Simulation summary

When O–N bond scission in adsorbed NO on Mo(110) with an O precoverage of 10.7 × 10^14 cm⁻² (1.12 nm² of surface per periodic cell) is calculated with r²SCAN+rVV10//rev-vdW-DF2 (remark: the same calculation in rev-vdW-DF2 missed its lab check on clean surfaces' barriers; the layer has a lower arrangement that the search missed; the barrier may be too high, as the path starts above the reactants' lowest state; the layer rearranges into a higher form than its reference, and a lower one may exist; no saddle was found on the path; the clean surface's value is doubtful), the highest energy along the proposed pathway minus the clean-surface value, both relative to the gas phase is 1.13 eV.

We ran RPBE//rev-vdW-DF2 on BH3(a) → BH2(a) + H(a) on the Ir(111) surface with a preadsorbed fluorine density of 7.8 atoms/nm² (1.03 nm² of surface per periodic cell) (remark: no saddle was found on the path; the clean surface's value is doubtful) and found that its highest energy along the proposed pathway minus the clean-surface value, both relative to the gas phase is 0.24 eV.